{"formula": "orthorhombic Al7 Co2 Cu2 Ni3", "sg": "Amm2", "xc": "GGA-PBEsol", "energy of formation [eV/atom]": -0.54}
{"formula": "SrMg2O3", "sg": "Immm", "case": "on the lattice of BaMg2O3", "xc": "TM", "mean electron mass [m_e]": 0.35}
{"formula": "tetragonal C3 Ta2 Zr1", "sg": "I4/mmm", "case": "+1.2% uniaxial deformation along [100]", "xc": "r²SCAN", "volume [Å³/atom]": 11.8}
{"formula": "cubic Si1 Sn1 V6", "sg": "Pm-3", "xc": "PBEsol+DMFT", "largest lasting moment of a d shell in the paramagnet [μB]": 0.336, "largest instantaneous moment of a d shell [μB]": 1.906, "mass enhancement of the quasiparticles": 1.343}